Computed values

adsorbed Mo(C6H6)2 on Mo(110) with preadsorbed O at 11.4 atoms/nm² (1.75 nm² surface supercell) was studied in r2SCAN+rVV10//rev-vdW-DF2 (remark: the same calculation in rev-vdW-DF2 missed its lab check on clean surfaces; includes a transfer of charge that depends on the cell, and is probably overstated; the layer has a lower arrangement that the search missed; it binds differently on the clean surface), where its change in adsorption energy from the clean surface (positive if weaker) equals 0.15 eV. COOH(ads) on Ru(0001) with an initial EtCp coverage of 1.3 per nm² (1.59 nm² surface supercell) was studied in rev-vdW-DF2 (remark: this method missed its lab check on clean surfaces; the clean surface's cell may differ in width), where its change in adsorption energy from the clean surface (positive if weaker) equals -0.14 eV. Within RPBE//rev-vdW-DF2, Rh(acac)(cod) adsorbed on Rh(111) precovered with 5.7 NH per nm² (1.57 nm² cell, acac: acetylacetonate, cod: 1,5-cyclooctadiene) (remark: the same calculation in rev-vdW-DF2 missed its lab check on clean surfaces; it binds differently on the clean surface) is found to have a change in adsorption energy from the clean surface (positive if weaker) of -0.02 eV.